Simulation summary

Lu3ZrO (space group Pm-3m, no. 221) | r2SCAN+rVV10 | E_form: -1.18 eV atom⁻¹